wurtzite SiGe, ε_biax = +1.6% in the (10-10) plane by PBE -> lowest zone-centre optic mode frequency (negative when imaginary) 74.91 1/cm
HfZrV4N6 (C2/m) by PW91 -> DOS near EF (about ±0.4 eV) 0.595 states/eV per atom
Sn4GePb7 (Cm) by r2SCAN+rVV10 (remark: doubtful: it includes the strain energy of another functional's geometry) -> E_f 0.19 eV/atom
CaCo2Se4 (calcium cobalt selenide) (Fd-3m) by WC -> effective mass of electrons 0.42 m_0
GaNbO2Se2, 2D sheet by HSE06@PBE -> calculated band gap Eg 1.84 eV
Zn2SSe (R3m) by PBE (remark: doubtful: it includes the strain energy of another functional's geometry) -> relative energy vs. the Pmn21 polymorph -1.09 meV per atom
Mg4ZnCdO6 (magnesium zinc cadmium oxide) (Pm), (001) biaxial strain, ε∥ = +1%, ε⊥ = 0 by PBE (remark: doubtful) -> reciprocal of the direction-averaged inverse hole effective mass 1.628 m_0
VWSi4 (C2/m), +2% biaxial strain in the (001) plane by PBE -> longest center-to-vertex distance in the V coordination polyhedron 2.674 Å, ε⊥ (normal to the (001) plane) -1.190 %
Ga4PSb2As (Pm) by MACE-MPA-0 (machine-learned potential) -> volume per atom 25.7 Å³ per atom
PtSSe (C2/m), ε_biax = +4.5% in the (010) plane by optB88-vdW -> E(ε) − E(0) 25.62 meV per atom, average of the two in-plane principal stresses (tension taken as positive) 4.133 GPa
intermetallic TlGaBi2 (P4/mmm) by PBE -> volume per atom 29.5 Å³ per atom
MgCd5Se3Te3 (P3m1), -1% axial strain in the [0001] direction by HSE06@PBE -> calculated band gap Eg 1.09 eV
HfTi3O8 (hafnium titanium oxide) (P2/m) by LDA (remark: doubtful: it includes the strain energy of another functional's geometry) -> E_f -3.47 eV/atom
AgInSnO4 (silver indium tin oxide) (Pmc21) by SevenNet-l3i5 (machine-learned potential) (remark: without LO-TO splitting) -> maximum zone-center phonon frequency (no LO-TO splitting) 599 1/cm
Cs2MnS2 (Ibam) by revPBE -> maximum spin magnetic moment on a single atom 4.411 μB
MnCo7 (P4/mmm), +2% biaxial strain in the (110) plane, other dimensions held by PBE -> net magnetic moment μ 1.95 μB/atom
intermetallic SnIn (P4/mmm) by PBEsol -> crystal density 7.522 g/cm^3, mean nearest-neighbour distance 3.315 Å
Mg4ZnO5 (magnesium zinc oxide) (I4/m) by r²SCAN (remark: doubtful) -> reciprocal of the direction-averaged inverse hole effective mass 2.377 m_0
Sn2PbSi (tin lead silicide) (P3m1) by PET-OMAD-S (machine-learned potential) (remark: without LO-TO splitting) -> maximum zone-center phonon frequency (no LO-TO splitting) 400 1/cm
Cd2BeSe3 (cadmium beryllium selenide) (P3m1) by PBE -> effective mass of electrons 0.11 m_0
SnGeSi2O8 (Pm) by PBE -> E_f -1.98 eV/atom
Si4C3Ge (P63mc) by PBEsol -> DOS near EF (about ±0.4 eV) 0.211 states/eV per atom
CsTiTeSe (Pmm2) by MACE-MPA-0 (machine-learned potential) -> E_f -0.83 eV/atom
Pb2ZrTiO6 (P4mm), +2.4% biaxial strain in the (001) plane, other dimensions held by SevenNet-l3i5 (machine-learned potential) -> E(ε) − E(0) 13.34 meV per atom, average of the two in-plane principal stresses (tension taken as positive) 5.856 GPa